{"formula": "TaNb3P4", "sg": "C2, #5", "xc": "HSE03", "remark": "doubtful: it includes the strain energy of another functional's geometry", "energy of mixing from NbP and TaP in the I41md structure [meV/atom]": -0.841}